First-principles data

crystal & space group & system & theory & result \\
\hline
Ce$_{2}$Pt$_{6}$Al & #164 & - & r²SCAN & crystal density 14.75 g/cm³; energy relative to the most stable decomposition products -19 meV atom⁻¹; E$_{coh}$ 6.18 eV per atom; electronic DOS g(E$_{F}$) 0.86 per eV per atom \\
ordered Mg$_{0.75}$Cd$_{0.25}$O & #31 & - & AMSET without the carriers' screening of phonons (r2SCAN's bands fitted to HSE06's, with spin-orbit coupling) & polar optical phonon (POP) fraction of intrinsic hole scattering at 900 K 75 %; ratio of the maximum p-type power factor along the best axis to the worst-axis power factor at the same carrier concentration (AMSET, 900 K) 9.0; doping-optimised p-type AMSET power factor along the most favourable axis at 900 K 3.9 μW/(cm K²); σ (p = 10¹⁹ cm⁻³, 900 K, AMSET) 0.00 S/cm; hole mobility at p = 10¹⁹ cm⁻³ and 900 K (AMSET) 0.0 cm²/(V s) \\
BaTeO$_{4}$ (barium tellurate) & #60 & - & G0W0 with spin-orbit coupling & calculated energy band gap 5.22 eV \\
BaMg$_{2}$F$_{6}$ & #62 & temperature: 300 & r²SCAN & largest principal value of the r2SCAN BTE lattice thermal conductivity tensor at 300 K 3.57 W/(m K); average lattice thermal conductivity κ$_{L}$ at 300 K without isotope scattering (Boltzmann transport equation, r2SCAN) 2.79 W/(m K); proportion of heat-carrying phonon scattering due to four-phonon interactions in an r2SCAN BTE calculation at 300 K 7.1 %; MFP below which phonons contribute 50% of κ$_{lat}$ at 300 K (r²SCAN, BTE) 22.6 nm; lattice contribution to the thermal conductivity along a at 300 K (Boltzmann transport, r2SCAN functional) 2.22 W/(m K); lattice thermal conductivity along the b axis at 300 K (BTE, r2SCAN) 3.57 W/(m K) \\
Ba$_{3}$Ag$_{2}$Au$_{3}$ & #189 & - & r2SCAN+rVV10 & magnetic moment 0.00 μB/atom \\
brannerite-type magnesium metavanadate & - & - & r2SCAN+U & magnetic moment 0.00 μB/atom \\
Ag5Au4Zn2 & P-1 & - & r²SCAN & calculated energy band gap 0.00 eV \\
MgTiN$_{2}$ & #166 & - & r2SCAN, of the electrons alone, at long wavelengths & double refraction 0.795; optical index n 3.161 \\